Q: What does mBEEF give for Cd2PbS2Te (space group Imm2)?
A: The me* is 0.49 m0.